Calculated properties

We ran SCAN on FeCo [Cmmm] (ε_[001] = +1%, uniaxial) and found that its electronic density of states near the Fermi level (within about 0.2 eV) is 0.482 states/eV per atom, its average Fermi velocity is 5.720 10⁵ m/s, its spin polarisation near the Fermi level is -43.61 %, its largest single-site spin moment (m_max) is 2.784 Bohr magnetons, its strain energy is 0.718 meV/atom and its uniaxial stress (+ tensile, − compressive) is 3.124 GPa. Experimentally, unstrained Fe0.5Co0.5 (alloy) has an ordered moment of 2.9 μB (for Fe, neutron diffraction). When Hf2GeSiO8 [Pm] is calculated with PBE (remark: doubtful: it includes the strain energy of another functional's geometry), the formation energy from the elements is -2.73 eV/atom. When Li2TaSbO6 [C2/m] is calculated with LDA, the mean atomic volume is 11.4 Å^3/atom. We ran r2SCAN on Al3Ag [C2/m] (relaxed from C2/m) and found that its electronic density of states near the Fermi level (within about 0.2 eV) is 0.340 states/eV per atom and its E − E(P-1) is 0.00 meV/atom. When GeSi3 [P3m1] (under biaxial strain of -3% in the (0001) plane) is calculated with PBE, the strain energy is 26.03 meV/atom and the mean in-plane stress σ∥ (positive = tensile) is -6.831 GPa. When Hf3Si3N8 [P-6] is calculated with MACE-MPA-0+D3(BJ) (machine-learned potential) (remark: without LO-TO splitting), the ω_max(Γ) is 821 cm-1. When GeSi3O8 [C2/m] (under biaxial strain of -0.5% in the (100) plane) is calculated with PBE, the directional harmonic mean hole mass ⟨1/mh*⟩⁻¹ is 1.311 m0, the strain energy is 0.777 meV/atom and the mean in-plane stress σ∥ (positive = tensile) is -2.601 GPa. When Mo2W2S7Se [Pm] (under biaxial strain of -0.8% in the (001) plane) is calculated with vdW-DF2, the computed Eg^dir is 1.464 eV. We ran PBEsol on CuPt-ordered GaInSb2 [R3m] (under biaxial strain of -2% in the (11-20) plane) and found that its electronic density of states near the Fermi level (within about 0.2 eV) is 0.031 states/eV per atom, its strain energy is 7.407 meV/atom and its mean in-plane stress σ∥ (positive = tensile) is -1.896 GPa. We ran WC on Ti4Si3Ge [P2/m] (under biaxial strain of +1% in the (100) plane) and found that its computed band gap is 0.00 eV. When HfSeTe [P3m1] is calculated with rSCAN, the computed band gap is 0.00 eV. We ran PBE+U on ZnCoK2F6 [P4/mmm] and found that its magnetic moment per atom is 0.00 μ_B/atom. We ran PBE on CdZn3S2Te2 [P-4m2] (-0.8% biaxial strain in the (001) plane) and found that its computed band gap is 0.73 eV. When In3BP2As2 [Cm] is calculated with r2SCAN (remark: doubtful: it includes the strain energy of another functional's geometry), the formation energy from the elements is -0.13 eV/atom. When AlMnW2O8 [Pc] is calculated with PBE+U, the largest single-site spin moment (m_max) is 4.570 Bohr magnetons. We ran PBEsol on a sheet of PtSSe (biaxial strain ε∥ = +1.6%) and found that its lowest optical-branch frequency at the BZ center (negative for an imaginary mode) is 205.6 cm-1. When Ga3Ir2La2Sb3 [Cm] (+2% biaxial strain in (001), no Poisson relaxation) is calculated with PET-MAD-S 1.6 (machine-learned potential), the strain energy is 10.78 meV/atom and the mean in-plane stress σ∥ (positive = tensile) is 3.611 GPa. When AlBN2 [P3m1] is calculated with LDA, the G_Hill is 159.9 GPa, the Young's modulus (Voigt–Reuss–Hill average) is 399.7 GPa, the elastic constant C11 is 482.0 GPa, the elastic constant C12 is 159.0 GPa and the elastic constant C13 is 113.6 GPa. When CdZnS2 [P-4m2] is calculated with PBEsol, the theoretical density is 4.612 g cm⁻³, the average nearest-neighbour interatomic distance is 2.380 Å, the lattice constant a is 3.927 Å, the c-axis lattice parameter is 5.647 Å and the avg. NN distance at the S site (4 neighbors) is 2.421 Å. We ran LDA on Na5NiSN2 [P4/mmm] and found that its electronic density of states near the Fermi level (within about 0.2 eV) is 0.527 states/eV per atom, its spin polarisation near the Fermi level is 98.25 % and its largest single-site spin moment (m_max) is 0.418 Bohr magnetons. When MoW [P2/m] (+3% biaxial strain in (001), no Poisson relaxation) is calculated with PBEsol, the average nearest-neighbour interatomic distance is 2.730 Å, the shortest Mo nearest-neighbour distance is 2.730 Å and the maximum first-shell Mo–neighbour separation r_max is 2.805 Å. We ran PBEsol on Zn2SeTe [R3m] and found that its mean atomic volume is 25.1 Å^3/atom. We ran WC on CoRuSi4 [R-3m] (at a pressure of 10 GPa) and found that its electronic density of states near the Fermi level (within about 0.2 eV) is 0.287 states/eV per atom. When BiSbTe3 [R3m] (-2.25% biaxial strain in the (0001) plane, other dimensions held) is calculated with rev-vdW-DF2 (remark: doubtful: the gap is so narrow that the bands may be crossed or inverted), the computed Eg^dir is 0.092 eV.